Calculated properties

We ran optPBE-vdW on the (100) surface of Nb6MoCr in I4/mmm (4.5 Å film) (remark: doubtful) and found that its mean density of states in a window of roughly ±0.2 eV centred on EF is 1.380 states/eV per atom.